Simulation summary

According to r²SCAN, GeLiNbO5 (Pnma) has a ΔE(VB1–VB2) of 0.00 eV.
According to r²SCAN, LaO6PdSb (P-31c) has a ΔE(VB1–VB2) of 0.00 eV.
According to r2SCAN+rVV10, C12H10Br2CdN4S4 (P21212) has a ΔE(VB1–VB2) of 0.00 eV.
According to r2SCAN+rVV10, Ag2Cl6RbSb (R3) has a ΔE(VB1–VB2) of 0.00 eV.
According to r2SCAN+rVV10, AlTe (P6_3/mmc) has a ΔE(VB1–VB2) of 0.95 eV.
According to r²SCAN, AgF3H2 (C2/c) has a ΔE(VB1–VB2) of 0.00 eV.
According to r²SCAN, La7ScAl8O24 (Pm-3m) has a ΔE(VB1–VB2) of 0.00 eV.
According to r²SCAN, In2O3 (Pbcn) has a ΔE(VB1–VB2) of 0.00 eV.
According to r2SCAN+rVV10, C10H7ClN4O7 (P-1) has a ΔE(VB1–VB2) of 0.00 eV.
At the r²SCAN level, HfO7Si2Sn (C2) shows a ΔE(VB1–VB2) of 1.74 eV.
According to r²SCAN, KNa2AlO3 (Pnma) has a ΔE(VB1–VB2) of 0.00 eV.
According to r2SCAN+rVV10, BeHgTe2 (Pna2_1) has a ΔE(VB1–VB2) of 0.01 eV.
According to r2SCAN+rVV10, C12H16O6 (P-1) has a ΔE(VB1–VB2) of 0.01 eV.
According to r²SCAN, Cs2CeTe3O12 (R-3m) has a ΔE(VB1–VB2) of 0.00 eV.
According to r2SCAN+rVV10, C17H15ClO2 (P2_1) has a ΔE(VB1–VB2) of 0.00 eV.
According to r2SCAN+rVV10, C12H18Cl2N2O2 (P-1) has a ΔE(VB1–VB2) of 0.00 eV.
At the r²SCAN level, Li4S8SmY3 (R-3m) shows a ΔE(VB1–VB2) of 0.09 eV.
According to r2SCAN+rVV10, O2Rb2Se2U (C2/m) has a ΔE(VB1–VB2) of 0.15 eV.
At the r2SCAN+rVV10 level, CdCsLaSe3 (Cmcm) shows a ΔE(VB1–VB2) of 0.00 eV.
At the r2SCAN+rVV10 level, K2NdPmS4 (P2/m) shows a ΔE(VB1–VB2) of 0.00 eV.
At the r2SCAN+rVV10 level, Ba4Cl10Pb (R-3m) shows a ΔE(VB1–VB2) of 0.14 eV.
At the r²SCAN level, Cd2O3Rb2 (P2_1/c) shows a ΔE(VB1–VB2) of 0.02 eV.
According to r2SCAN+rVV10, H8N3O2P (P2_1/c) has a ΔE(VB1–VB2) of 0.00 eV.
At the r2SCAN+rVV10 level, C14H14B2N2NiO8S4 (P-1) shows a ΔE(VB1–VB2) of 0.50 eV.